formula  symmetry  case  functional  result
Tl2In  I4/mmm  -  r²SCAN  logarithmic mean energy of the phonons that couple in r2SCAN 3.5 meV; London penetration depth without defects in r2SCAN 42 nm; coherence length without defects in r2SCAN 162 nm; spread of the superconducting gap over the Fermi surface in r2SCAN 40 %; product of λ and the phonons' mean square energy in r2SCAN 32 meV²
BaZn2As2  P-3m1  temperature: 300, grain: 50  Boltzmann equation in PET-MAD (on a structure that the potential relaxed and DFT didn't)  free path beyond which half of the heat is carried at 300 K by the Boltzmann equation in a learned potential 39.1 nm; mean lattice thermal conductivity in grains of 50 nm at 300 K by the Boltzmann equation in a learned potential 2.4 W/(m K)
Sr2Rh3As  R-3m  -  r²SCAN  net magnetic moment 0.00 μB per atom
Sr2GaNbO6  I4/m  -  r²SCAN, of the electrons alone, at long wavelengths  refractive index 2.097; birefringence 0.008